Simulation summary

compound; symmetry; theory; result
F₂O₄PU; Pmmn; r²SCAN+rVV10; "energy above the convex hull 0.0 meV/atom; atomisation energy per atom 5.95 eV per atom; ρ 4.55 g/cm3; DFT+SOC formation energy -3.134 eV per atom"
K2Hf(PO4)2; P-3; r²SCAN shifted to the HSE06 gap; "RI (long-wavelength limit) 1.58; electronic dielectric constant 2.51; refractive index at 589 nm 1.60; birefringence Δn at long wavelengths 0.002; birefringence at 589 nm 0.002; Abbe no. 60"